Compound  System  Method  Remark  Result
wurtzite Al0.75Sc0.25N alloyed with Ti at 8.33% of the metal sites and C at 8.33% of the non-metal sites  stress-free, one quasi-random Al32Sc12Ti4C4N44 cell  PBEsol  the same calculation in HSE06 missed its lab check  theoretical energy band gap (counting any defect levels) 2.36 eV
single-layer HfS2 capped with an oppositely oriented PtSe2 monolayer in the AbC BaC arrangement  sites lettered from the bottom, anions in capitals, strained to a common lattice  HSE06 on r²SCAN+rVV10 geometries  not checked against measurements  theoretical energy band gap 1.00 eV